Calculated properties

HSE06 on r²SCAN geometries predicts that an O atom (bonded to 2 In and 1 Zn; 3.03 Å from the defect) at interstitial H (charge -1; as H on metal; nearest metals Zn at 1.7 Å, Zn at 1.7 Å, In at 2.6 Å, Ga at 3.3 Å and Zn at 3.3 Å) in amorphous InGaZnO4 (remark: such values missed their lab check; a learned potential made the glass; usually not the lowest form at this charge) has a C_Q (e²qQ/h) of ¹⁷O of 5.57 MHz. LAK on r²SCAN geometries predicts that an O atom (bonded to 2 In and 1 Zn; 3.01 Å from the defect) at an O vacancy (charge 0; the missing O was bonded to 2 In and 1 Zn; nearest metals In at 1.7 Å, Zn at 2.0 Å, In at 2.2 Å, In at 3.1 Å and Zn at 3.8 Å) in indium zinc oxide (amorphous, 1 In per 1 Zn) (remark: such values missed their lab check; a learned potential made the glass; the sign means little, as η is near 1) has a C_Q (e²qQ/h) of ¹⁷O of -4.27 MHz. LAK on r²SCAN geometries gives an O atom (bonded to 2 In, 1 Ga and 1 Zn at 1.85 to 2.41 Å) in amorphous In-Ga-Zn-O (In:Ga:Zn = 2:1:1) (defect-free, quenched sample 3) (remark: such values missed their lab check; a learned potential made the glass) a C_Q (e²qQ/h) of ¹⁷O of -2.82 MHz. LAK on r²SCAN geometries gives an O atom (bonded to 1 In, 1 Ga and 1 Zn; 2.55 Å from the defect) at an O vacancy holding two H (charge +2; as one H on metal and a hydroxyl; the missing O was bonded to 3 In; nearest metals In at 2.0 Å, In at 2.2 Å, In at 2.2 Å, Ga at 3.0 Å and Zn at 3.1 Å) in amorphous In-Ga-Zn-O (In:Ga:Zn = 4:2:3) (remark: such values missed their lab check; a learned potential made the glass; the sign means little, as η is near 1) a C_Q (e²qQ/h) of ¹⁷O of -4.87 MHz.